Computed values

r²SCAN+SOC run on B2 Ga1 P3 [Imm2], (100) facet, 8.4 Å thick film finished: E_vac − E_VBM = 5.66 eV
DFT-PBEsol run on Ba1 Cs1 H6 Ir1 [F-43m], (110) facet, 11.7 Å thick film finished: E_vac − E_VBM = 4.14 eV
DFT-HSE06 run on HgZn2SSe2 [Cm], (010) surface, 4.0 Å film finished: E_vac − E_VBM = 6.33 eV
DFT-r2SCAN run on Al2 O6 Pb1 Zr1 [P-3m1], (10-10) facet, 6.0 Å thick film finished: E_vac − E_VBM = 5.40 eV
HSE12s+SOC run on S3 Te1 Zn4 [R3m], (11-20) facet, 5.9 Å thick film finished: E_vac − E_VBM = 6.10 eV
DFT-HSE06 run on Mo1 O6 W1 [Pm], two-dimensional structure, 2-layer (remark: doubtful) finished: E_vac − E_VBM = 8.70 eV
DFT-PBEsol run on SrBiO2Br [P21/m], (010) surface, 4.2 Å film finished: E_vac − E_VBM = 5.92 eV
r²SCAN+SOC run on potassium uranate [I4/mmm], (001) facet, 13.2 Å thick film finished: E_vac − E_VBM = 3.61 eV
DFT-r2SCAN run on indium(III) sulfide [Fddd], (010) facet, 10.7 Å thick film finished: E_vac − E_VBM = 6.23 eV
DFT-r2SCAN run on Ag1 Ba2 O6 Sb1 [I4/m], (100) facet, 11.2 Å thick film finished: E_vac − E_VBM = 5.80 eV
DFT-PBEsol run on Al2 Ga2 In1 N5 [I4mm], (110) facet, 4.3 Å thick film finished: E_vac − E_VBM = 4.41 eV
DFT-PBEsol run on Br2 Cl1 In1 Sr1 [P21/m], (010) facet, 14.1 Å thick film finished: E_vac − E_VBM = 5.48 eV
DFT-PBEsol run on Br5 Cl1 La4 [C2/m], (010) facet, 4.0 Å thick film finished: E_vac − E_VBM = 2.54 eV
HSE03 run on orthorhombic calcium zirconium oxide [Pnma], (001) facet, 8.3 Å thick film finished: E_vac − E_VBM = 6.71 eV
DFT-PBEsol run on Ca1 Mg2 S3 [P-3m1], (10-10) facet, 9.8 Å thick film finished: E_vac − E_VBM = 4.27 eV
DFT-r2SCAN run on Hf3 S10 Ti2, two-dimensional structure finished: E_vac − E_VBM = 6.49 eV
DFT-PBEsol run on M-YTaO4 [C2/c], (110) surface, 4.7 Å film finished: E_vac − E_VBM = 6.39 eV
DFT (LDA) run on thiodithiazyl dichloride, Br_S (site 3 of 3) in a sheet, on 1 of 15 sublattice sites (remark: doubtful) finished: E_vac − E_VBM = 5.82 eV
vdW-DF2 run on Al2 In1 N1 P2 [Imm2], (100) facet, 7.5 Å thick film finished: E_vac − E_VBM = 5.66 eV
r²SCAN+SOC run on Cd1 Hg4 S6 Zn1 [Cm], (010) facet, 18.4 Å thick film finished: E_vac − E_VBM = 5.95 eV
DFT (LDA) run on Bi2 Ca1 S4, two-dimensional structure finished: E_vac − E_VBM = 6.59 eV
DFT-PBEsol run on stannite Cu2HgGeS4 [I-42m], (100) facet, 5.5 Å thick film finished: E_vac − E_VBM = 5.60 eV
DFT-r2SCAN run on CuSbTe [Pnma], (100) surface, 12.8 Å film finished: E_vac − E_VBM = 4.27 eV
LAK run on platinum(IV) sulfide, two-dimensional structure finished: E_vac − E_VBM = 6.77 eV
DFT-r2SCAN run on As2 In1 K2 Li1 [Cmce], (110) facet, 9.9 Å thick film finished: E_vac − E_VBM = 3.61 eV
HISS run on Sn3Ge2S5Se5 [Cm], sheet, 1 layer (remark: doubtful) finished: E_vac − E_VBM = 6.70 eV
DFT-PBEsol run on Cs1 S2 Sc1 [R3m], (11-20) facet, 5.7 Å thick film finished: E_vac − E_VBM = 3.93 eV
rev-vdW-DF2 run on Cs2MgCl4 [I4/mmm], (001) surface, 8.4 Å film finished: E_vac − E_VBM = 5.81 eV
HLE16 run on In4 S2 Se3 Te1, neutral Te_S (site 1 of 2) in a sheet, supercell size: 20 atoms (remark: doubtful) finished: E_vac − E_VBM = 7.23 eV
PBEsol+D3(BJ) run on S1 Se3 Te1 Zn5 [R3m], (11-20) facet, 6.0 Å thick film finished: E_vac − E_VBM = 5.71 eV
r²SCAN+D3(BJ) run on As1 Cd1 I1 Sr1 [R-3m], two-dimensional structure, 1 layer thick finished: E_vac − E_VBM = 5.75 eV
DFT (LDA) run on Bi2 Cl1 In1 S4 [C2/m], (010) facet, 7.8 Å thick film finished: E_vac − E_VBM = 6.26 eV